Compound & System & Method & Remark & Result \\
\hline
Ge(110):H (1 H per top Ge) & etch step (*Ge)(*GeH)2Ge(OH) + HF(g) → (*GeH)2GeF(OH) + *GeH (HF breaking the Ge-Ge back bond), A$_{cell}$ = 1.36 nm² & transition-state theory on HSE06-D3(BJ)//r²SCAN+rVV10 with a ωB97M-V cluster correction & r2SCAN+rVV10 missed its lab check on barriers & log10 of the rate of crossing the barrier in s⁻¹ (from the gas at 1 Torr, per free site, 25 °C) -22.7; log10 of the rate of crossing the barrier in s⁻¹ (from the gas at 1 Torr, per free site, 250 °C) -11.6; log10 of the rate of crossing the barrier in s⁻¹ (from the gas at 1 Torr, per free site, 600 °C) -5.6; log10 of the rate constant of crossing the barrier in s⁻¹ (from the adsorbed state, 25 °C) -21.1; log10 of the rate constant of crossing the barrier in s⁻¹ (from the adsorbed state, 250 °C) -6.7; log10 of the rate constant of crossing the barrier in s⁻¹ (from the adsorbed state, 600 °C) 1.0 \\
NH$_2$/NH-terminated β-Si$_3$N$_4$(0001) (6.0 and 6.0 nm⁻², respectively) & reaction Ta-N-H* + AlMe3 → Ta-N-AlMe2* + CH4 (next cycle's ligand exchange; following N-H* + TaCl5 → N-TaCl4* + HCl and then N-TaCl4* + NH3 → N-TaCl3(NH2)* + HCl and then N-TaCl3(NH2)* + NH3 → N-TaCl2(NH2)2* + HCl and then N-TaCl2(NH2)2* + NH3 → N-TaCl(NH2)3* + HCl and then N-TaCl(NH2)3* + NH3 → N-Ta(NH2)4* + HCl; the grafted Ta is bonded to one NH of the surface), A$_{cell}$ = 1.50 nm² & transition-state theory on HSE06-D3(BJ)//r²SCAN+rVV10 & r2SCAN+rVV10 missed its lab check on barriers & log10 of the rate of crossing the barrier in s⁻¹ (from the gas at 1 Torr, per free site, 400 °C) 2.1 \\
bare α-quartz SiO2(0001), closed by siloxane bridges & etch step (*O)2SiF2 + HF(g) → (*O)SiF3 + *OH (HF breaking the Si-O back bond; once the site has reacted with 2 HF), 1.44 nm² cell & transition-state theory on HSE06-D3(BJ)//r²SCAN+rVV10 with a CCSD(T) cluster correction & r2SCAN+rVV10 missed its lab check on barriers & log10 of the rate of crossing the barrier in s⁻¹ (from the gas at 1 Torr, per free site, 25 °C) -11.7; log10 of the rate of crossing the barrier in s⁻¹ (from the gas at 1 Torr, per free site, 250 °C) -6.0; log10 of the rate of crossing the barrier in s⁻¹ (from the gas at 1 Torr, per free site, 600 °C) -2.8; log10 of the rate constant of crossing the barrier in s⁻¹ (from the adsorbed state, 25 °C) -5.3; log10 of the rate constant of crossing the barrier in s⁻¹ (from the adsorbed state, 250 °C) 1.5 \\
Si(100)-(2×1) saturated with coadsorbed NH$_2$ and H (one of each per dimer, NH$_2$ in a same-side arrangement along the row) & etch step (*Si)2(*SiH)Si(NH2) + HCl(g) → (*Si)2SiCl(NH2) + *SiH2 (HCl breaking the Si-Si dimer bond), A$_{cell}$ = 1.18 nm² & transition-state theory on HSE06-D3(BJ)//r²SCAN+rVV10 with a ωB97M-V cluster correction & r2SCAN+rVV10 missed its lab check on barriers; a higher saddle may lie on the way & log10 of the rate of crossing the barrier in s⁻¹ (from the gas at 1 Torr, per free site, 250 °C) -4.5; log10 of the rate of crossing the barrier in s⁻¹ (from the gas at 1 Torr, per free site, 600 °C) -1.4 \\
pristine GaAs(110) surface & reaction NH3 → NH2* + H* (dissociative adsorption), in-plane supercell area 1.35 nm² & transition-state theory on r²SCAN+rVV10 & this method missed its lab check on barriers & log10 of the rate of crossing the barrier in s⁻¹ (from the gas at 1 Torr, per free site, 400 °C) -2.3; log10 of the rate constant of crossing the barrier in s⁻¹ (from the adsorbed state, 100 °C) -12.5; log10 of the rate constant of crossing the barrier in s⁻¹ (from the adsorbed state, 200 °C) -7.1; log10 of the rate constant of crossing the barrier in s⁻¹ (from the adsorbed state, 300 °C) -3.5; log10 of the rate constant of crossing the barrier in s⁻¹ (from the adsorbed state, 400 °C) -1.0 \\
otherwise clean InN(10-10) & reaction NH3(g) + CH3* → NH2* + CH4(g) (exchange with a surface group; the molecule's H atom bonds to the surface group's C atom, and the rest of the molecule stays on the surface) at a surface In atom, a neighbouring N bears H, 1.61 nm² cell & transition-state theory on rev-vdW-DF2//r²SCAN+rVV10 & not checked against measurements; the barrier may be largely the molecule's release from another site & log10 of the rate of crossing the barrier in s⁻¹ (from the gas at 1 Torr, per free site, 400 °C) 1.3; log10 of the rate of crossing the barrier in s⁻¹ (from the gas at 1 Torr, per free site, 550 °C) 1.4; log10 of the rate of crossing the barrier in s⁻¹ (from the gas at 1 Torr, per free site, 700 °C) 1.6; log10 of the rate constant of crossing the barrier in s⁻¹ (from the adsorbed state, 400 °C) 2.8; log10 of the rate constant of crossing the barrier in s⁻¹ (from the adsorbed state, 550 °C) 4.6; log10 of the rate constant of crossing the barrier in s⁻¹ (from the adsorbed state, 700 °C) 5.9 \\
bare amorphous Al2O3 & etch step CHF3(g) → CF2 (near the surface, with no covalent bond to it) + F (on 1 Al) + H (on 1 O) (CHF3 breaking its C-F bond), 1.11 nm² cell & transition-state theory on RPBE//r²SCAN+rVV10 & not checked against measurements; one patch of a glass that a learned potential made; other bonds change too & log10 of the rate of crossing the barrier in s⁻¹ (from the gas at 1 Torr, per free site, 25 °C) -2.8; log10 of the rate of crossing the barrier in s⁻¹ (from the gas at 1 Torr, per free site, 250 °C) -0.8; log10 of the rate of crossing the barrier in s⁻¹ (from the gas at 1 Torr, per free site, 600 °C) 0.5; log10 of the rate constant of crossing the barrier in s⁻¹ (from the adsorbed state, 25 °C) 7.4 \\